First-principles data

PbHg3S4 in P-43m, cubic was studied in DFT (r2SCAN), where its heat of formation equals -0.3 eV atom⁻¹.

CrWP8 in C2 was studied in DFT (LDA) (remark: doubtful: it includes the strain energy of another functional's geometry), where its heat of formation equals -0.3 eV atom⁻¹.

Within optPBE-vdW, Cr2TaNbC4 in Imma, orthorhombic (Imma chemical order, 62% hetero-pairs) (remark: not the ground state; doubtful: it includes the strain energy of another functional's geometry) is found to have a heat of formation of -0.2 eV atom⁻¹.

Within SevenNet-0 (machine-learned potential), Co4PtNi5 in C2/m, monoclinic is found to have a heat of formation of 0.0 eV atom⁻¹.

TaCo3Si5 in Imm2, orthorhombic was studied in DFT (r2SCAN), where its heat of formation equals -0.4 eV atom⁻¹.

Ba2Au4Zn3Ga in P-4m2 was studied in DFT (r2SCAN), where its heat of formation equals -0.6 eV atom⁻¹.

Within vdW-DF2, CoPt2Ni3Si6 in P4mm, tetragonal is found to have a heat of formation of -0.2 eV atom⁻¹.

Cd2Sn2AsSb3 in C2, monoclinic was studied in PET-OMAD-S (machine-learned potential), where its heat of formation equals 0.0 eV atom⁻¹.